DFT results

P10 Zn7 in Fdd2, No. 43; DFT (r2SCAN); mean atomic volume: 18.0 Å³ per atom